Simulation summary

According to r2SCAN, La2MgNi2 [Cmmm] has a ratio of absorption cross-section to particle volume for a small sphere suspended in water at wavelengths of 400 to 700 nm of 20 μm²/μm³ and a ratio of absorption cross-section to particle volume for a small sphere suspended in water at wavelengths of 700 to 1350 nm of 5.0 μm²/μm³.